{"formula": "SnPb5Br12", "sg": "C2/m", "xc": "HSE06", "calculated E_gap [eV]": 2.88}
{"formula": "NiZnSi", "sg": "Pnma", "xc": "r2SCAN", "real dielectric function ε1(633 nm)": -1.8, "imaginary permittivity ε″ at 633 nm": 23}
{"formula": "Zn3Zr", "sg": "P6_3/mmc", "xc": "r2SCAN", "real dielectric function ε1(633 nm)": -0.46, "imaginary permittivity ε″ at 633 nm": 17}
{"formula": "C18H12Br2", "sg": "P21/c", "xc": "r2SCAN+rVV10", "volume [Å3/atom]": 10.6}